Calculated properties

heavily gallium-doped 3C-SiC (F-43m, doping concentration 3.0×10²¹ cm⁻³, 6.25% C-site substitution), regularly spaced neutral dopants, constrained to the pristine r2SCAN cell; r²SCAN (remark: not checked against measurements); mean linear lattice strain if the cell were freed 1.694 %; linear lattice strain per dopant density 5.60 Å³; calculated change in the band gap from the dopants' lattice strain alone 0.033 eV
MgO (magnesium monoxide) (Fm-3m), P_O, spin-1/2 center with charge +2 and roughly C2 symmetry; DD-PBE0 on HSE06 geometries (remark: this charge is never the stable one); net spin on all the Mg atoms 0.14 electrons; net spin on all the O atoms 0.27 electrons; net spin on all the P atoms 0.59 electrons
amorphous In-Ga-Zn oxide (In:Ga:Zn = 1:1:2), O atom (bonded to 1 Ga and 2 Zn; 2.86 Å from the defect) at an O vacancy holding one H (charge +1; as H on metal; the missing O was bonded to 1 In and 3 Zn; nearest metals Zn at 1.8 Å, In at 2.1 Å, Zn at 2.3 Å, Zn at 2.5 Å and Zn at 3.6 Å); LAK on r2SCAN geometries (remark: such values missed their lab check; a learned potential made the glass); quadrupole coupling C_Q of ¹⁷O 4.93 MHz
OH adsorbed on the clean NiAl(110) surface, molecularly adsorbed at 1.08 per nm²; rev-vdW-DF2 (remark: the same calculation in r2SCAN+rVV10 missed its lab check); adsorption energy (negative if bound) -3.82 eV
rutile MgF2 (P42/mnm), Sn on Mg's site; r2SCAN with HSE06 band edges (remark: a charge may not be stable; such peaks were too low in GaN); emission peak if radiative (electron capture at charge +1) 2.90 eV
P + K system (two neutral atoms in free space), lowest-energy electronic state found; scalar-relativistic r2SCAN; energy of the next electron configuration found above the lowest (0.15 Å apart) 0.35 eV; energy of the next electron configuration found above the lowest (0.2 Å apart) 0.38 eV; energy of the next electron configuration found above the lowest (0.25 Å apart) 0.62 eV; energy of the next electron configuration found above the lowest (0.3 Å apart) 0.30 eV; energy of the next electron configuration found above the lowest (0.7 Å apart) 0.02 eV; energy of the next electron configuration found above the lowest (0.9 Å apart) 0.41 eV
an interstitial O2 molecule in amorphous InGaZnO4 (cooled at 3 K/ps), at a site beside a void where it rests at charge 0 as a triplet O2 molecule, with O bonded to no metal, and O bonded to no metal; HSE06 (remark: a learned potential made the glass; not checked against measurements, and a related check on crystals missed; one site in one model); transition level below conduction band (0/-2) 0.48 eV; transition level below conduction band (0/-1) 0.60 eV; transition level below conduction band (-1/-2) 0.35 eV
rutile tin(IV) oxide (P42/mnm), In_Sn, most stable geometry for each charge state; HSE06 (remark: not checked against measurements); relaxation volume (charge -1, Fermi level at the valence band top) 4.9 Å³; relaxation volume (charge -1, Fermi level at the conduction band bottom) -3.9 Å³; slope of the formation energy with tensile biaxial strain in the (001) plane (charge -1, Fermi level at the valence band top) -73 meV/%; slope of the formation energy with tensile strain under uniaxial stress along [100] (charge -1, Fermi level at the valence band top) -15 meV/%
C dangling bond back-bonded to three Si atoms near the Al2O3/4H-SiC(0001) interface, 0.9 Å into the 4H-SiC from interface 2, the C face, (000-1), of 4H-SiC against Al2O3, total charge 0, reaction: C• + H2 → C-H + H; HSE06 (remark: one path at one site in one model; the released atom ends up bonded, not free; the products have a lower arrangement; this method missed its lab check); reverse barrier 0.36 eV; reaction energy (final less initial state) -0.33 eV
gas-phase dissociative ionization e⁻ + Zr(NMe2)3 → Zr(NMe2)2⁺ + NMe2 + 2 e⁻; B2GP-PLYP-D3(BJ)//ωB97X-D3(BJ) (remark: not checked against measurements); thermochemical threshold energy at 0 K 9.34 eV
gaseous W(CO)2(NH3), name: amminedicarbonyltungsten; binary-encounter-Bethe (BEB) theory on Hartree-Fock orbitals with an ωB97M-V threshold (remark: not checked against measurements; Hartree-Fock's electronic state may differ from DFT's); peak total electron-impact ionization cross section 15.3 Å²; electron energy at the peak of the ionization cross section 75 eV
bare Ru(0001), reaction AlMe2(OiPr) → AlMe(OiPr)* + Me* (AlMe2(OiPr) = isopropoxodimethylaluminium) at a full inhibitor layer of aniline (bound by aniline → C6H6N* + ½ H2; 1.9 per nm²), 1.57 nm² cell, gas at 10 Pa; transition-state theory on rev-vdW-DF2//r2SCAN+rVV10 (remark: not checked against measurements; with estimated vibrations); Arrhenius activation energy of the reaction from the adsorbed state (250 °C) 0.67 eV; log10 of the rate constant of the reaction from the adsorbed state in s⁻¹ (250 °C) 6.6; log10 of the reverse rate constant in s⁻¹ (250 °C) 10.7; log10 of the forward rate per site in s⁻¹, ignoring the reverse reaction (250 °C) 4.3